DFT results

We ran r2SCAN+rVV10 on CsLaS2 (P-3m1) and found that its theoretical density is 4.29 g/cm³ and its cohesive energy is 4.93 eV per atom.